Simulation summary

[HSEsol] inverse Heusler Ti2CoSi (remark: doubtful): magnetic moment per atom = 0.8 μ_B/atom
[BLYP] Ti3Cu4 (I4/mmm), +2% biaxial strain in the (001) plane: magnetic moment per atom = 0.0 μ_B/atom
[BLYP] trigonal TaV2Pd9 (P-3m1): magnetic moment per atom = 0.3 μ_B/atom
[DFT-HSE06] cubic Co3Si (Pm-3m): magnetic moment per atom = 1.3 μ_B/atom